DFT results

r2SCAN+rVV10 with HSE06 band edges run on Pd3B(001) contact to cubic ZnS(110) (remark: this method failed a lab check: a barrier's change between two metals on one substrate) finished: Schottky barrier height for electrons = 1.57 eV, Schottky barrier height for holes = 1.84 eV
a dielectric-dependent hybrid with spin–orbit coupling run on NaSbO3–PbTiO3 heterointerface, (001) orientation, at the in-plane lattice constant of NaSbO3 finished: valence band offset Ev(NaSbO3) − Ev(PbTiO3) = -2.34 eV, theoretical energy gap of NaSbO3 = 3.82 eV, theoretical energy gap of PbTiO3 = 2.22 eV
r2SCAN+rVV10 with HSE06 band edges run on TiW(100) [bcc (100)] contact to Ba2SnO4(001) (remark: this method failed a lab check: a barrier's change between two metals on one substrate) finished: Schottky barrier height for electrons = 0.105 eV, Schottky barrier height for holes = 4.32 eV
r2SCAN+rVV10 with HSE06 band edges run on LiBr(100)/CaMoO4(101) heterostructure, fit 3 finished: valence band offset Ev(LiBr) − Ev(CaMoO4) = 0.589 eV, conduction band offset Ec(LiBr) − Ec(CaMoO4) = 1.90 eV
r²SCAN run on IrV/Al2O3 interface (remark: a learned potential made the glass) finished: Φm,vac (separated metal slab) = 4.20 eV, work of separation with slabs frozen at the interface geometry = 2.49 J m⁻²
HSE06 with spin–orbit coupling run on GaAs0.1875Sb0.8125–In0.5625Al0.4375As heterointerface, (001) orientation, at the in-plane lattice constant of GaSb finished: conduction band offset Ec(In0.5625Al0.4375As) − Ec(GaAs0.1875Sb0.8125) = -0.120 eV, valence band offset Ev(GaAs0.1875Sb0.8125) − Ev(In0.5625Al0.4375As) = 0.636 eV, theoretical energy gap of GaAs0.1875Sb0.8125 = 0.371 eV, theoretical energy gap of In0.5625Al0.4375As = 0.887 eV
HSE06 with spin–orbit coupling run on In0.875Ga0.125As–In0.5Al0.5As heterointerface, (001) orientation, at the in-plane lattice constant of In0.375Al0.625As finished: conduction band offset Ec(In0.5Al0.5As) − Ec(In0.875Ga0.125As) = 0.699 eV, valence band offset Ev(In0.875Ga0.125As) − Ev(In0.5Al0.5As) = 0.394 eV, theoretical energy gap of In0.875Ga0.125As = 0.376 eV, theoretical energy gap of In0.5Al0.5As = 1.47 eV
r2SCAN+rVV10 run on CaF2(111) on a LaNbO4(22-1) substrate finished: ideal work of separation = 1.62 J m⁻², d_min (film–substrate) = 2.38 Å, potential step due to the interface dipole = -0.582 eV
r2SCAN+rVV10 run on TiTe2(0001) on a MgI2(0001) substrate finished: d_min (film–substrate) = 3.86 Å, potential step due to the interface dipole = 0.174 eV
r2SCAN+rVV10 with HSE06 band edges run on F-43m ZnTe(111)A on R-3m Bi2Te2S(0001), fit 2 finished: valence band offset Ev(ZnTe) − Ev(Bi2Te2S) = 0.828 eV, conduction band offset Ec(ZnTe) − Ec(Bi2Te2S) = 2.63 eV
HSE06 with spin–orbit coupling run on In0.375Ga0.625N–In0.0625Al0.8125Ga0.125N heterointerface, (0001) orientation, at the in-plane lattice constant of Mg0.125Zn0.875O finished: conduction band offset Ec(In0.0625Al0.8125Ga0.125N) − Ec(In0.375Ga0.625N) = 1.67 eV, theoretical energy gap of In0.375Ga0.625N = 1.88 eV, theoretical energy gap of In0.0625Al0.8125Ga0.125N = 4.20 eV
r2SCAN+rVV10 run on P-3m1 Nd2O2S(01-11) on P4/nmm SnO(001) finished: ideal work of separation = 0.444 J m⁻², d_min (film–substrate) = 3.25 Å, potential step due to the interface dipole = 0.136 eV
HSE06 with spin–orbit coupling run on ZnO/Mg0.375Zn0.625O on Al0.5Ga0.5N(10−10) finished: conduction band offset Ec(Mg0.375Zn0.625O) − Ec(ZnO) = 0.463 eV, theoretical energy gap of ZnO = 2.49 eV, theoretical energy gap of Mg0.375Zn0.625O = 3.35 eV
r2SCAN+rVV10 run on Fe(110) on LaScO3(100) (orthorhombic perovskite structure) finished: interface distance d_int = 1.60 Å
r2SCAN+rVV10 run on R-3c LaCuO3(01-12) on Fm-3m Yb(100) finished: ideal work of separation = 6.88 J m⁻², d_min (film–substrate) = 2.14 Å
r2SCAN+rVV10 run on P42/mnm MgF2(100) on Fm-3m KCl(110), fit 3 finished: ideal work of separation = 0.575 J m⁻², d_min (film–substrate) = 2.52 Å, potential step due to the interface dipole = 1.32 eV
r2SCAN+rVV10 run on Co(0001) on a Ti-terminated PbTiO3(100) substrate finished: interface distance d_int = 1.88 Å
r2SCAN+rVV10 run on SrWO4(001) on a SrZnF4(001) substrate finished: ideal work of separation = 1.37 J m⁻², d_min (film–substrate) = 2.48 Å, potential step due to the interface dipole = 0.0189 eV
r2SCAN+rVV10 run on P-3m1 ZrS2(0001) on P-3m1 SnS2(0001) finished: ideal work of separation = 0.298 J m⁻², d_min (film–substrate) = 3.64 Å, potential step due to the interface dipole = -0.0141 eV
r2SCAN+rVV10 run on YGe(010) on a NaBr(110) substrate (remark: this method failed a lab check: work of separation) finished: ideal work of separation = 0.539 J m⁻²
r²SCAN run on Tl2Ge2O7 (space group C2/m, monoclinic) finished: theoretical density = 7.27 g cm⁻³, decomposition energy (negative if stable) = 27 meV per atom, cohesion energy = 4.22 eV/atom
r²SCAN run on Nb2BS (space group P63/mmc) finished: K0 = 191 GPa
r2SCAN+rVV10 with HSE06 band edges run on P21 HfZrO4(001) [ferroelectric hafnia (100)] on P42/nmc ZrO2(001) finished: valence band offset Ev(HfZrO4) − Ev(ZrO2) = 0.328 eV, conduction band offset Ec(HfZrO4) − Ec(ZrO2) = 0.355 eV
r²SCAN run on Y2O3 (space group R-3c, rhombohedral), partner: Ag(111) finished: W_adh with Ag(111) (DFT, r²SCAN) = 0.47 J m⁻², Wad/W_coh with Ag(111) (r2SCAN) = 0.26, γ_int with Ag(111) (r2SCAN) = 2.02 J m⁻²